First-principles data

- Ca3Se2S (space group Immm, No. 71), at 600 K: r²SCAN+rVV10 median mean free path of heat carriers 20 nm, median group velocity of heat-carrying phonons 2.7 km s⁻¹, median phonon lifetime (heat-carrying modes) 7.6 ps